DFT results

HSE06 on r2SCAN geometries predicts that an O atom (bonded to 1 In and 3 Zn; 3.90 Å from the defect) at interstitial H (charge -1; as a hydroxyl; nearest metals Ga at 2.3 Å, Ga at 2.4 Å, Zn at 2.6 Å, Zn at 2.6 Å and Zn at 2.6 Å) in amorphous In-Ga-Zn oxide (In:Ga:Zn = 2:1:1) (remark: such values missed their lab check; a learned potential made the glass; it may ionize in a larger cell; metals trap two of the electrons, and in HSE06 such forms are almost never as stable as charge +1) has a quadrupole coupling C_Q of ¹⁷O of -2.64 MHz.

r2SCAN predicts that interstitial Ru in wurtzite AlN in P63mc (in the lowest form on its migration path) (remark: a rival form or path lies close; not checked against measurements) has a lowest principal value of the elastic dipole (positive if it expands the crystal) (charge +2, Fermi level at the valence band top) of 12.6 eV, a middle principal value of the elastic dipole (positive if it expands the crystal) (charge +2, Fermi level at the valence band top) of 12.6 eV and a highest principal value of the elastic dipole (positive if it expands the crystal) (charge +2, Fermi level at the valence band top) of 20.3 eV.

RPBE//rev-vdW-DF2 predicts that CHCHCHCCCO adsorbed on Ru(10-11) (remark: the same calculation in rev-vdW-DF2 missed its lab check) has a formation energy (against CH4(g), H2O(g) and H2(g)) of 8.05 eV.

ωB97M-V//ωB97X-D3(BJ) predicts that the gas-phase dissociation TiCp(NH2)2⁻ → TiCp(NH2) + NH2⁻ (remark: not checked against measurements) has a dissociation energy at 0 K of 3.19 eV.